[r2SCAN+rVV10] silanol-terminated SiO2 (α-cristobalite, (101) face) with 4.9 single ≡Si–OH sites per nm², C atom (in C12H15Hf; bonded to 3 H and C; one of 2 alike) of the adsorbed product of the step O-Hf(MeCp)2(OMe)* → O-HfH(MeCp)2* + H2C=O (earlier: Hf(MeCp)2Me(OMe) binds at O-H and loses Me as CH4), at a coverage of 0.61/nm² (remark: the product may have lower forms): bond length C-H = 1.09 Å, bond length C-C = 1.49 Å, height above the adsorbate-free surface's top heavy atom = 3.0 Å